Task: estimate the r2SCAN+rVV10 result for monoclinic HfTe3 (P21/m).
Answer: stacking period per layer in the parent crystal 10.09 angstrom and min. interlayer contact length 4.17 angstrom

Q: What does DFT-HSE06 give for the Va_O defect in triclinic WO3 (Wyckoff 2i, at 0.22 0.03 1.01 in direct coordinates) (remark: further charges may be stable)?
A: The (+2/+1) thermodynamic transition level above the valence band edge is 2.93 eV, the (+2/+1) thermodynamic transition level below the conduction band edge is 0.04 eV, the (+1/0) thermodynamic transition level above the valence band edge is 2.97 eV and the (+1/0) thermodynamic transition level below the conduction band edge is 0.00 eV.

Q: What does r2SCAN+rVV10 with HSE06 band edges give for Ag vacancy in AgZnGaTe3 (Cm)?
A: The (0/-1) thermodynamic transition level above the valence band edge is 0.03 eV and the (0/-1) thermodynamic transition level below the conduction band edge is 0.94 eV.

Q: What does DFT-r2SCAN give for a (111)-oriented monoclinic IrSrO4 surface (C2/c) (O termination above O and O)?
A: The surface energy is 0.5 J m-2.

Task: estimate the r2SCAN with HSE06 band edges result for Si on B's site in KBOF2 (P21/c) (site 4e at 0.35 0.23 0.87, in the growth that favours it most).
Answer: defect formation energy ΔH_D,q (q = +1, E_F = E_V) -3.27 eV, defect formation energy ΔH_D,q (q = 0, E_F = E_V) 2.59 eV and defect formation energy ΔH_D,q (q = -1, E_F = E_V) 8.15 eV

Task: estimate the r2SCAN with HSE06 band edges result for the O_As defect in tetragonal Ga2ZnSiAs4 (I-42m) (at the chemical potential limit most favorable to the defect) (remark: further charges may be stable).
Answer: defect formation energy at mid-gap 3.06 eV

Q: What does DFT-r2SCAN give for a (111)-oriented cubic Fe2La2O7 surface (Fd-3m) (3 O termination above O and La3Fe and, on the other side, 3 O termination above LaFe3)?
A: The avg. surface energy γ_s is 0.60 J m-2 and the average tensile surface stress (τ_11 + τ_22)/2 is 3.1 N/m.

Q: What does DFT-HSE06 give for a (001)-oriented monoclinic Bi2Ba3Se6 surface (C2/m) (a half-occupied layer of Se termination above Bi, from the bulk band edges)?
A: The IP is 5.5 eV.